First-principles data

r2SCAN on r2SCAN+rVV10 geometries run on bare MgO(100) surface, reacted hexafluorobutadiene (split into C4F5 (on Mg and O) and F (on Mg)), surface coverage 0.71 nm⁻² (remark: other products may be lower) finished: change in vacuum level on adsorption (after minus before) = 0.68 eV
PBEsol on HSE06 geometries run on monoclinic HfO2 (P21/c), Mg on Hf's site next to Y on Hf's site, charge 0, spin 1/2, about C1 symmetry, nucleus: O with 1 O at 1.32 Å, 1 Hf at 2.26 Å and 1 Y at 2.39 Å, 1.32 Å from the atom with the most spin (remark: the sign means little, as η is near 1) finished: electric quadrupole interaction constant eQV_zz/h of O-17 = -14.4 MHz
HSE06 on r2SCAN geometries run on amorphous In-Ga-Zn oxide (In:Ga:Zn = 1:4:1), O atom (bonded to 3 Ga; 2.34 Å from the defect) at interstitial H (charge -1; as a hydroxyl; nearest metals Ga at 2.4 Å, Zn at 2.4 Å, Ga at 2.5 Å, Ga at 2.5 Å and In at 2.8 Å) (remark: such values missed their lab check; a learned potential made the glass; metals trap two of the electrons, and in HSE06 such forms are almost never as stable as charge +1) finished: ¹⁷O C_Q = 6.44 MHz
r2SCAN ΔSCF on r2SCAN+rVV10 geometries run on pristine (010) facet of β-phase Ga2O3, C atom (bonded to O and 2 C, and to O of the surface) of intact adsorbed acetylacetone (enol), surface coverage 0.73 nm⁻² (remark: not checked against measurements; the surface is metastable, as it has a lower form; at best metastable, as a reacted form is lower; a bond of the surface opens) finished: C 1s binding energy shift vs. gas-phase acetylacetone (reference C bonded to O and 2 C, bond lengths to non-H atoms 1.31, 1.38 and 1.49 Å) = 0.32 eV, initial-state part of the C 1s shift (relative to C bonded to O and 2 C in gaseous Hacac, 1.31, 1.38 and 1.49 Å from its heavy neighbours) = 1.34 eV, final-state (screening) part of the C 1s shift (relative to C bonded to O and 2 C in gaseous Hacac, 1.31, 1.38 and 1.49 Å from its heavy neighbours) = -1.02 eV
CCSD(T)//ωB97X-D3(BJ) run on gaseous [MgF2]2, name: magnesium difluoride dimer finished: first vertical ionization energy = 13.61 eV
HSE06 run on galena (lead(II) sulfide) (Fm-3m), Pb-site Na (Na_Pb), each chemical potential set to the energy per atom of the pure element (remark: not checked against measurements) finished: defect formation energy E^f for a mid-gap Fermi level = -1.29 eV, equilibrium charge state for a mid-gap Fermi level = -1 e, formation energy in the -1 charge state with the Fermi level at the valence band maximum = -0.89 eV
r2SCAN run on Se-for-anion substituted Pca21 ZrO2, 3.12% of the anion sites, polarization flipped uniformly in a stress-free Zr32O62Se2 cell, Pbcm route with oxygen moving to the other side of the cation planes (remark: not checked against measurements) finished: ferroelectric switching energy barrier = 85.1 meV per formula unit, energy of the polarization-reversed state with respect to the starting state, for a fixed dopant arrangement = 0.1 meV per formula unit, spontaneous polarization Ps (half the switched charge along c) = 57.4 μC/cm2
harmonic transition-state theory on r2SCAN+rVV10//rev-vdW-DF2 run on AlBr3* → AlBr2* + Br* on the Al-terminated D0₂₃ ZrAl3(110) surface (remark: the same calculation in rev-vdW-DF2 missed its lab check on barriers) finished: log10 of the rate constant of the forward reaction in s⁻¹ at 200 °C = 12.1, log10 of the rate constant of the forward reaction in s⁻¹ at 300 °C = 12.2, log10 of the rate constant of the forward reaction in s⁻¹ at 400 °C = 12.2, log₁₀(k_−1/s⁻¹), reverse step, per site with θ = 1 for each reacting adsorbate, T = 300 °C = 11.0, common logarithm of the reaction probability per molecule striking the surface from the gas at 300 °C = 0.0
HSE06 run on wurtzite gallium(III) nitride (P6_3mc), Fe-As pair (Fe_Ga–As_N), charge -1, spin 2, about C1 symmetry, nucleus: Ga with 4 N at 1.94 to 1.95 Å, 4.64 Å from the atom with the most spin finished: ⁶⁹Ga quadrupole coupling constant = 1.89 MHz, asymmetry parameter of the electric-field-gradient (EFG) tensor = 0.27, Voronoi spin population of the atom = 0.008 electrons, s-orbital spin population in the atom's PAW sphere = 0.003 electrons, PAW-sphere p spin population of the atom = 0.005 electrons
HSE06 on r2SCAN geometries run on a-InGaO (In:Ga = 1:1), O atom (bonded to 2 In and 1 Ga; 3.00 Å from the defect) at interstitial H (charge -1; as H on metal; nearest metals Ga at 1.7 Å, In at 1.8 Å, Ga at 2.7 Å, In at 3.1 Å and Ga at 3.3 Å) (remark: such values missed their lab check; a learned potential made the glass; usually not the lowest form at this charge; includes a lasting rearrangement of the glass) finished: ¹⁷O C_Q = 6.25 MHz
r2SCAN+rVV10 run on mono-Br-terminated Si(100)-(2×1) (one Br bonded to each dimer atom), etch step (*Si)2SiBr2 + Cl(g) → (*Si)SiBr2Cl + *Si• (Cl• breaking the Si-Si back bond; once the site has reacted with 1 Br2), A = 1.18 nm² per surface cell (remark: includes the strain of a crowded layer; one ligand starts as a bridge to another atom; other bonds change too) finished: length of the Si–Cl bond formed in the reaction, in the product geometry = 2.06 angstrom
optB88-vdW//rev-vdW-DF2 run on CCHCHCC adsorbed on Al/Co-terminated CoAl(110) precovered with 13.2 Al per nm², 0.91 nm² cell (remark: the same calculation in rev-vdW-DF2 missed its lab check on clean surfaces; the clean surface was searched harder than the layer) finished: adsorption energy difference from the bare surface (positive if weaker) = 0.59 eV
LC-ωPBE-D3(BJ)/SMD//B3LYP-D4 with no outer waters and a literature proton hydration energy run on the aqueous half-reaction [WO2F(OH)2(H2O)]⁻ + e⁻ ⇌ [WOF(OH)4]²⁻ (remark: the same calculation in ωB97M-V/SMD missed its lab check; the method's mean absolute error on like measurements is 0.44 V) finished: standard electrode potential vs SHE = -1.23 V
ωB97X-D3(BJ) run on product complex of the gas-phase protolysis Pt(CH3)3Cp + N2H4 → Pt(NH2NH)(CH3)3 + CpH, S = 0 finished: scissile Pt–C bond distance = 2.46 angstrom, Mayer bond order of the reaction's scissile Pt–C bond = 0.53, scissile H–N bond distance = 2.59 angstrom, Mayer bond order of the reaction's scissile H–N bond = 0.00, separation of the platinum and nitrogen atoms between which the reaction forms a bond = 2.10 angstrom, Mayer bond order of the new Pt–N bond made by the reaction = 1.00
ωB97X-D3(BJ) run on gas-phase reaction Cu(Me-amd) + Cl → Cu(CH3NC(CH2)NCH3) + HCl, Me-amd: N,N'-dimethylacetamidinate finished: molar activation entropy from infinitely separated reactants along the doublet reaction path at 1 bar and 298 K = -113.4 J/(mol K), ZPE correction to the doublet barrier height measured from the isolated reactants = -19.4 kJ/mol
LAK on r2SCAN geometries run on a-GaZnO (Ga:Zn = 1:1), O atom (bonded to 2 Ga and 1 Zn at 1.80 to 1.96 Å), pristine, quenched model 5 (remark: such values missed their lab check; a learned potential made the glass) finished: ¹⁷O C_Q = 4.56 MHz